gadolinium tungsten oxide (Gd2W4O15) [P21/c, No. 14] by r²SCAN → V_zz(Gd) 7.93 ×10²¹ V/m², η_Q(Gd) 0.40, absolute value of eQV_zz/h at the gadolinium nucleus 243 MHz, max. NQR freq. (Gd) 125 MHz
Tl2CaOsO6 [C2/m] by r²SCAN → V_zz(Tl) -1.54 ×10²¹ V/m², η_Q(Tl) 0.25, V_zz(Ca) 0.174 ×10²¹ V/m², η_Q(Ca) 0.43, absolute value of eQV_zz/h at the calcium nucleus 0.172 MHz, max. NQR freq. (Ca) 0.036 MHz
silver iron chromium oxide (AgFeCr2O8) [P-3m1, No. 164] by r2SCAN+U → V_zz(Ag) -6.63 ×10²¹ V/m², η_Q(Ag) 0.00, V_zz(Fe) -0.36 ×10²¹ V/m², η_Q(Fe) 0.00, V_zz(Cr) -0.139 ×10²¹ V/m², η_Q(Cr) 0.00
CoRh4Zn2Sn intermetallic [P4/mmm, No. 123] by r²SCAN → V_zz(Co) -13.1 ×10²¹ V/m², η_Q(Co) 0.00, absolute value of eQV_zz/h at the cobalt nucleus 133 MHz, max. NQR freq. (Co) 28.4 MHz, V_zz(Rh) 1.00 ×10²¹ V/m², η_Q(Rh) 0.22
YMgNi2In4 intermetallic [Amm2, No. 38] by r²SCAN → V_zz(Y) 7.09 ×10²¹ V/m², η_Q(Y) 0.77, V_zz(Mg) -1.05 ×10²¹ V/m², η_Q(Mg) 0.52, absolute value of eQV_zz/h at the magnesium nucleus 5.05 MHz, max. NQR freq. (Mg) 1.45 MHz
Ba3Pt4Zn2In2 intermetallic [P-3m1, No. 164] by r²SCAN → V_zz(Zn) 8.95 ×10²¹ V/m², η_Q(Zn) 0.00, absolute value of eQV_zz/h at the zinc nucleus 26.4 MHz, max. NQR freq. (Zn) 7.92 MHz, V_zz(In) 5.29 ×10²¹ V/m², η_Q(In) 0.00
cesium lead zinc chloride (Cs2PbZnCl6) [Fm-3m, No. 225] by r2SCAN+rVV10 → V_zz(Cs) 0.00 ×10²¹ V/m², V_zz(Pb) 0.00 ×10²¹ V/m², V_zz(Zn) 0.00 ×10²¹ V/m², V_zz(Cl) 11.0 ×10²¹ V/m², η_Q(Cl) 0.00, absolute value of eQV_zz/h at the chlorine nucleus 21.8 MHz
ScRuPdAl intermetallic [P4mm, No. 99] by r²SCAN → V_zz(Al) -0.23 ×10²¹ V/m², η_Q(Al) 0.00, absolute value of eQV_zz/h at the aluminum nucleus 0.833 MHz, max. NQR freq. (Al) 0.250 MHz
Pd2PTe2 [P63/mmc, No. 194] by r2SCAN+rVV10 → V_zz(P) 3.40 ×10²¹ V/m², η_Q(P) 0.00, V_zz(Te) 9.29 ×10²¹ V/m², η_Q(Te) 0.00
lanthanum yttrium rhodium arsenide (La2YRh4As3) [P-4m2, No. 115] by r²SCAN → V_zz(La) 4.87 ×10²¹ V/m², η_Q(La) 0.05, absolute value of eQV_zz/h at the lanthanum nucleus 24.3 MHz, max. NQR freq. (La) 5.20 MHz, V_zz(Y) 6.75 ×10²¹ V/m², η_Q(Y) 0.00
Nb4Rh5Bi5 intermetallic [I-4, No. 82] by r²SCAN → V_zz(Nb) 0.96 ×10²¹ V/m², η_Q(Nb) 0.73, absolute value of eQV_zz/h at the niobium nucleus 7.45 MHz, max. NQR freq. (Nb) 1.19 MHz
yttrium magnesium rhodium silicide (Y2MgRh5Si2) [P4/mbm, No. 127] by r²SCAN → V_zz(Y) 6.65 ×10²¹ V/m², η_Q(Y) 0.77, V_zz(Mg) 0.16 ×10²¹ V/m², η_Q(Mg) 0.00, absolute value of eQV_zz/h at the magnesium nucleus 0.779 MHz, max. NQR freq. (Mg) 0.234 MHz